| Formula | Symmetry | System | Theory | Remark | Specific surface energy [J/m2] |
|---|---|---|---|---|---|
| MnSe | No. 194 | (11-20) facet, slab thickness = 3.8 Å | PBEsol+SOC | not the ground state | 0.4 |